Computed values

(101) surface of α-cristobalite SiO2 with 4.9 Q³ silanols/nm², band of the symmetric N-C stretch of CH3 bonded to N (the lower in wavenumber of 2 such; one mode per cell) at the reacting site after the step Al-O-H* + Hf(NMe2)4 → Al-O-Hf(NMe2)3* + HNMe2 (earlier: AlMe3 monomer binds at O-H and loses Me as CH4, then H2O replaces the grafted group's Me with OH, releasing CH4 (twice)), 1.6 nm² surface cell; r2SCAN+rVV10 (remark: not checked against measurements; the product may have lower forms); IIR per cell (E ⊥ surface) 5.4 km/mol